Simulation summary

With optB86b-vdW, we obtain for CaPdPtGe2 [I-4m2, #119] a density of states within about 0.2 eV of the Fermi level of 0.536 states/eV per atom.

With PET-OMat-S (machine-learned potential), we obtain for NbNi2 [Fd-3m, #227] an energy of formation of -0.18 eV/atom.